## non-crystalline InGaZnO4, Ga atom (bonded to 6 O at 1.92 to 2.14 Å), melt-quench model no. 5, without defects
DFT-r2SCAN results
remark: such values missed their lab check; a learned potential made the glass
quadrupole coupling C_Q of ⁷¹Ga: -8.8 MHz
field-gradient asymmetry η: 0.70